Calculated properties

crystalline SiI4, molecular crystal, space group Pa-3, 8 formula units per primitive cell by rev-vdW-DF2 (remark: this method missed its lab check on differences between like compounds; this functional's sublimation energies depend on the pseudopotentials) => electronic sublimation energy (no vibrational corrections) 87.1 kJ/mol, solid-to-gas enthalpy change at 298 K 82.2 kJ/mol, cohesive energy of the crystal relative to unrelaxed molecules 87.4 kJ/mol, energy change upon gas-phase geometry optimization of a molecule extracted from the crystal -0.3 kJ/mol
pristine Ru(0001), C atom (bonded to 2 O and C) of intact adsorbed tBuCOOH, coverage = 0.99/nm2 by RPBE ΔSCF on r2SCAN+rVV10 geometries (remark: its lab check passed, but had no case like this) => C 1s XPS peak position on a Fermi-referenced binding-energy scale calibrated with one measured line 287.18 eV
OH-terminated amorphous Al2O3 (7.2 OH nm⁻²), reaction Mo(CO)6 → Mo(CO)5* + CO at a full inhibitor layer of trichloro(propyl)silane (bound by Si(nPr)Cl3 + H* → SiC3H7Cl2* + HCl; 2.7 per nm²), less one molecule per cell,, surface cell area 1.11 nm² by rev-vdW-DF2//r2SCAN+rVV10 (remark: not checked against measurements; an unconfirmed saddle; one patch of a glass that a learned potential made; the slab has a lower form) => transition-state energy relative to the separated reactants 0.85 eV, ΔE‡ (from the adsorbed state) 1.52 eV
α-cristobalite SiO2 (101) with silanol number αOH = 4.9 nm⁻² (single silanols), N atom (in C7H11NZr; bonded to 2 C and Zr; accepting an H bond from O) of the adsorbed product of the step O-Zr(C5H5)(NMe2)2* + H → O-Zr(C5H5)(NMe2)* + HNMe2 (earlier: ZrCp(NMe2)3 binds at O-H and loses NMe2 as HNMe2), coverage = 0.61/nm2 by PBEsol ΔSCF on r2SCAN+rVV10 geometries (remark: not checked against measurements; the product may have lower forms) => N 1s core-level shift relative to N bonded to 2 C and Zr in gas-phase ZrCp(NMe2)3 0.02 eV
amorphous indium gallium zinc oxide with an atomic ratio of In:Ga:Zn = 3:1:2, O atom (bonded to 3 In at 2.10 to 2.22 Å), pristine structure from quench run 5 by DFT-r2SCAN (remark: such values missed their lab check; a learned potential made the glass) => C_Q(¹⁷O) 5.65 MHz, quadrupolar asymmetry 0.50
reaction Rh(C2H4)2(acac)(g) + 3/2 N2H4(g) → Rh(s) + 2 C2H4(g) + 3 HCN(g) + 2 CO(g) + 5 H2(g), acac: acetylacetonate by r2SCAN+rVV10//rev-vdW-DF2 (remark: this method missed its lab check, putting depositions too far uphill) => electronic energy of reaction 7.91 eV, free energy of reaction, ΔGr, at 200 °C and a partial pressure of 1 bar for each gas -0.10 eV, free energy of reaction, ΔGr, at 300 °C and a partial pressure of 1 bar for each gas -1.45 eV, free energy of reaction, ΔGr, at 400 °C and a partial pressure of 1 bar for each gas -2.81 eV
gas-phase dissociative electron attachment e⁻ + ZrMeF2 → ZrF2 + CH3⁻ by CCSD(T)//ωB97X-D3(BJ) (remark: not checked against measurements; a ground state's spin is unsure) => thermodynamic threshold (T = 0 K) 3.17 eV
Pbcn ZrO2 (101) slab in vacuum (12 cation layers), pristine surface, indexed using lattice parameters 5.0, 5.6 and 5.2 Å by r2SCAN+rVV10 (remark: not checked against measurements) => ΔE_bulk of the parent phase relative to the m-phase (P21/c) 142.5 meV per cation
aqueous cleavage of the B-N bond of B(OH)2-NHBH2 (a cluster model of boron nitride) by OH⁻, associative pathway, 3 additional explicit waters, etchant concentration 1 mol/L by DLPNO-CCSD(T)/CBS//B3LYP-D4 plus ωB97M-V/SMD solvation (remark: this method missed its lab check; the change with temperature is unreliable) => log10 of the per-bond transition state theory rate in s⁻¹ at 80 °C in 1 M etchant -0.3
surface reaction SiBrN(CH3)2_ads → N(CH3)2_ads + SiBr_ads on Mo3Si(110), Si termination by rev-vdW-DF2 (remark: not checked against measurements) => reaction energy for separately adsorbed reactants and products 0.31 eV
gaseous SnF(NH2), name: amidofluorotin by B2GP-PLYP-D3(BJ)//ωB97X-D3(BJ) (remark: not checked against measurements) => vertical ionization energy 9.82 eV, first adiabatic ionization energy 9.04 eV, EA (vertical) 0.19 eV, adiabatic electron affinity 0.51 eV, vertical detachment energy (VDE) of the anion 1.04 eV
a-InGaZnO4 cooled at a rate of 3 × 10¹² K/s, O atom (bonded to 1 Ga and 2 Zn; 3.83 Å from the defect) at interstitial H (charge -1; as a hydroxyl; nearest metals Zn at 2.5 Å, Ga at 2.7 Å, Ga at 2.8 Å, Zn at 2.8 Å and In at 2.9 Å) by HSE06 on r2SCAN geometries (remark: such values missed their lab check; a learned potential made the glass; metals trap two of the electrons, and in HSE06 such forms are almost never as stable as charge +1) => C_Q(¹⁷O) 5.21 MHz
gas-phase reaction CH2Cl2 → CHCl2 + H by a collision-limit estimate on ωB97M(2)//PBE0-D3(BJ) (remark: not checked against measurements) => upper-bound log10 k(p→∞) at 200 °C, with k in s⁻¹ -27.4, upper-bound log10 k(p→∞) at 300 °C, with k in s⁻¹ -19.6, upper-bound log10 k(p→∞) at 400 °C, with k in s⁻¹ -14.1
initially bare monoclinic HfO2(-111), after adsorbing 5.3 HCl per nm², 1.31 nm² cell by HSE06//r2SCAN+rVV10 (remark: a rebuilt layer, which a real surface needn't reach) => change in the vacuum level from the unmodified surface, with potentials aligned deep in the slab 0.71 eV
W (space group Im-3m), Cu on W's site at the 1/2⟨111⟩ edge dislocation, Burgers vector 1/2⟨111⟩, line along ⟨112⟩, glide plane (110), one defect per 7.7 Å of line by DFT-PBEsol => dNN(Cu) at the dislocation core 2.45 Å, Löwdin charge on Cu at the dislocation core 0.66 e, distance of the lowest-energy site from the dislocation core centre 1.0 Å, excess Voronoi volume of its most stable site in the clean dislocation core -2.8 %
amorphous indium gallium zinc oxide with an atomic ratio of In:Ga:Zn = 1:1:4, Zn atom (bonded to 4 O; 3.30 Å from the defect) at an O vacancy holding one H (charge -1; as H on metal; the missing O was bonded to 4 Zn; nearest metals Zn at 1.1 Å, Zn at 1.6 Å, Zn at 2.2 Å, Zn at 3.2 Å and Zn at 3.3 Å) by HSE06 on r2SCAN geometries (remark: such values missed their lab check; a learned potential made the glass; metals trap two of the electrons, and in HSE06 such forms are almost never as stable as charge +1; includes a lasting rearrangement of the glass) => QCC C_Q for Zn-67 -12.8 MHz